First-principles data

formula  symmetry  system  method  remark  result
vanadium aluminum carbide  P6₃/mmc  Rh substitutional on Al (Rh_Al)  DFT (r2SCAN)  not checked against measurements  solution energy (against bulk Rh and bulk Al) 0.19 eV
added Ti atom in a-AlN  -  charge +2, Fermi level at mid-gap, mean over cells' lowest sites  DFT (r2SCAN)  not checked against measurements; a learned potential made the glass  solution energy (against bulk Ti) 0.40 eV; solution energy (against a free Ti atom) -4.24 eV
molybdenum phosphide  P-6m2  vanadium substitutional on Mo, rich limits set by the pure elements or spontaneous vacancies, ignoring other compounds  optB86b-vdW on r2SCAN geometries  not checked against measurements  solution energy (Mo-rich, V from bulk V) -0.35 eV; solution energy (P-rich, V from bulk V) -1.73 eV
tantalum monocarbide  Fm-3m  Ca substitutional on Ta (CaTa), rich limits set by the pure elements or spontaneous vacancies, ignoring other compounds  RPBE on r2SCAN geometries  not checked against measurements  solution energy (Ta-rich, Ca from bulk Ca) 0.98 eV; solution energy (C-rich, Ca from bulk Ca) 0.57 eV
niobium monocarbide  Fm-3m  F bound to the C vacancy, F next to 6 Nb and 12 C, including the vacancy's formation, F taken from F2 gas, removed C referred to the pure element  RPBE on rescaled r2SCAN geometries  not checked against measurements; the defect's cell may have distorted, which slightly raises its energy  solution energy (without zero-point energy) -1.98 eV; solution energy (with zero-point energy from r2SCAN) -1.97 eV
added Sn atom in a-MoN  -  relaxed from the largest voids, mean over sites  PBEsol on r2SCAN geometries  not checked against measurements; a learned potential made the glass  solution energy (against bulk Sn) 1.08 eV
zirconium monocarbide  Fm-3m  Si substitutional on Zr (SiZr), rich limits set by the pure elements or spontaneous vacancies, ignoring other compounds  DFT (r2SCAN)  not checked against measurements  solution energy (Zr-rich, Si from bulk Si) 4.77 eV; solution energy (C-rich, Si from bulk Si) 3.63 eV
dinickel silicide  Pnma  Sb substitutional on Ni (SbNi), the lowest of the inequivalent sites  PBEsol on r2SCAN geometries  not checked against measurements  solution energy (against bulk Sb and bulk Ni) 4.15 eV
Ni-Al compound Ni₂Al₃  P-3m1  C interstitial defect (Cᵢ), most stable site, C taken from CH4 with release of H2  RPBE on rescaled r2SCAN geometries  not checked against measurements  solution energy (without zero-point energy) 4.13 eV; solution energy (with zero-point energy from r2SCAN) 3.59 eV
added Ru atom in a-MgAl₂O₄  -  charge +3, Fermi level at mid-gap, mean over cells' lowest sites  HSE06 on r2SCAN geometries  not checked against measurements; a learned potential made the glass  solution energy (against a free Ru atom) -1.49 eV
MoC  P-6m2  Au on Mo's site, rich limits set by the pure elements or spontaneous vacancies, ignoring other compounds  DFT (r2SCAN)  not checked against measurements  solution energy (Mo-rich, Au from bulk Au) 5.03 eV; solution energy (C-rich, Au from bulk Au) 4.60 eV
added Pd atom in a-TiB₂  -  relaxed from the largest voids, mean over sites  RPBE on r2SCAN geometries  not checked against measurements; a learned potential made the glass; the glass settled further at some sites; an estimate, as the glass settled further at some sites  solution energy (against bulk Pd) -0.28 eV
Sc-Al compound ScAl  Pm-3m  Sn substitutional on Sc (SnSc), rich limits set by the pure elements or spontaneous vacancies, ignoring other compounds  DFT (r2SCAN)  not checked against measurements; may not be converged with the cell's size  solution energy (Sc-rich, Sn from bulk Sn) 1.58 eV; solution energy (Al-rich, Sn from bulk Sn) 0.60 eV
extra Sc atom in porous organosilicate glass (SiCOH) with two methyl groups to three Si  -  charge +2, Fermi level at mid-gap, mean over cells' lowest sites  DFT (r2SCAN)  not checked against measurements; the glass is a bond-switching model  solution energy (against bulk Sc) 1.10 eV; solution energy (against a free Sc atom) -2.91 eV
niobium disilicide  P6₂22  Rh substitutional on Nb (RhNb)  DFT (r2SCAN)  not checked against measurements  solution energy (against bulk Rh and bulk Nb) 1.09 eV
palladium silicide  P-62m  B interstitial defect (Bᵢ), most stable site, B taken from α-rhombohedral B  RPBE on rescaled r2SCAN geometries  not checked against measurements  solution energy (without zero-point energy) 0.97 eV
niobium trialuminide  I4/mmm  B bound to the Al vacancy, the lowest of the inequivalent Al sites, B next to 4 Nb and 8 Al, including the vacancy's formation, B taken from B2H6 with release of H2, removed Al referred to the pure element  PBEsol on rescaled r2SCAN geometries  not checked against measurements  solution energy (without zero-point energy) 1.87 eV; solution energy (with zero-point energy from r2SCAN) 1.48 eV
Os-Al compound OsAl  Pm-3m  Rh substitutional on Os (RhOs), rich limits set by the pure elements or spontaneous vacancies, ignoring other compounds  RPBE on r2SCAN geometries  not checked against measurements  solution energy (Os-rich, Rh from bulk Rh) -1.38 eV; solution energy (Al-rich, Rh from bulk Rh) -2.11 eV
purple gold  Fm-3m  Pd substitutional on Al (PdAl)  DFT (r2SCAN)  not checked against measurements  solution energy (against bulk Pd and bulk Al) 0.63 eV
copper dialuminide  I4/mcm  Sb substitutional on Al (SbAl), rich limits set by the pure elements or spontaneous vacancies, ignoring other compounds  optB86b-vdW on r2SCAN geometries  not checked against measurements  solution energy (Cu-rich, Sb from bulk Sb) 0.48 eV; solution energy (Al-rich, Sb from bulk Sb) 0.73 eV
Ti₂AlN (titanium aluminum nitride)  P6₃/mmc  Ga interstitial defect (Gaᵢ)  DFT (r2SCAN)  not checked against measurements  solution energy (against bulk Ga) 1.56 eV
tetragonal titanium trialuminide (TiAl3)  I4/mmm  potassium substituting for titanium  PBEsol on r2SCAN geometries  not checked against measurements  solution energy (against bulk K and bulk Ti) 5.02 eV
an extra Ca atom in amorphous Si2N2O  -  charge 0, mean over cells' lowest sites  PBEsol on r2SCAN geometries  not checked against measurements; a learned potential made the glass; the guest binds to a flaw of the glass in some cells; the glass settled further in some cells  solution energy (against bulk Ca) -2.45 eV; solution energy (against a free Ca atom) -4.56 eV
Ta₂AlC (tantalum aluminum carbide)  P6₃/mmc  Ir substitutional on Al (IrAl)  RPBE on r2SCAN geometries  not checked against measurements  solution energy (against bulk Ir and bulk Al) 0.20 eV